DFT results

formula, symmetry, case, experiment, method, remark, surface energy [J/m²]
SnInAgCu, #156, "(11-20) slab, 6.4-Å-thick slab", -, PBEsol, -, 0.76
ordered Hf0.5Zr0.5C, #166, "(10-10) slab, 3.8-Å-thick slab", -, MACE-MPA-0 (machine-learned potential), -, 2.85
Cd3SSe2, #44, "(100) slab, 8.6-Å-thick slab", -, Stillinger-Weber (force field), -, 0.82
Ga2GeSiO7, #8, "(010) slab, 4.1-Å-thick slab", -, MACE-MPA-0 (machine-learned potential), -, 1.67
NiCeAs, #194, "(11-20) slab, 4.0-Å-thick slab", -, PBEsol, -, 1.51
MgZnO2, R-3m, "(11-20) surface, 4.5 Å film", -, r2SCAN, -, 2.23
NiPtTe2, #164, "(10-10) slab, 3.6-Å-thick slab", -, optB88-vdW, doubtful: it includes the strain energy of another functional's geometry, 0.61
ScKBr4, #65, "(010) slab, 5.3-Å-thick slab", -, PBE, -, 0.04
ordered Cd0.5Hg0.5Te, #156, "(11-20) slab, 9.1-Å-thick slab", -, optB88-vdW, doubtful: it includes the strain energy of another functional's geometry, 0.23
hcp Ni, P63/mmc, "(0001) surface, 8.2 Å film", Ni (Fm-3m): mean surface energy 1.73 J/m², PBEsol, doubtful: it includes the strain energy of another functional's geometry, 2.22
CuAl2-type In2Ag, -, "(101) slab, 4.4-Å-thick slab", -, PET-MAD-S 1.6 (machine-learned potential), -, 0.61
Heusler Co2FeGe, #225, "(110) slab, 4.0-Å-thick slab", -, PBEsol, -, 1.99
ordered SnSe0.5Te0.5, #166, "(11-20) slab, 8.7-Å-thick slab", -, PET-OMat-S (machine-learned potential), -, 0.17
rutile vanadium(IV) oxide, -, "(100) slab, 4.5-Å-thick slab", -, PBE, doubtful: it includes the strain energy of another functional's geometry, 0.73
gallium bismide, #129, "(001) slab, 4.7-Å-thick slab", -, PBEsol, -, 0.32
zinc-blende BP, F-43m, "(110) surface, 9.6 Å film", -, PBEsol, -, 2.19
beta-moly disilicide, #180, "(11-20) slab, 3.8-Å-thick slab", -, PBEsol, -, 2.41
delafossite CuInO2, R-3m, "(10-10) surface, 6.8 Å film", -, PET-MAD-S 1.6+D3(BJ) (machine-learned potential), -, 1.71
half-Heusler SnAuLu, -, "(110) slab, 4.6-Å-thick slab", -, PET-MAD-S 1.6 (machine-learned potential), -, 1.26
Ni2YGe2, #139, "(100) slab, 8.1-Å-thick slab", -, r2SCAN, -, 1.63
RuWP2, #31, "(010) slab, 5.8-Å-thick slab", -, PBEsol, -, 2.34
GaAl4As3Sb2, R3m, "(11-20) surface, 6.3 Å film", -, PET-OMat-S (machine-learned potential), -, 0.59
orthorhombic platinum monosilicide, #62, "(001) slab, 6.0-Å-thick slab", -, LDA, doubtful: it includes the strain energy of another functional's geometry, 1.75
gallium mononitride, -, "(10-10) slab, 5.5-Å-thick slab", -, PET-OMAD-S (machine-learned potential), -, 1.58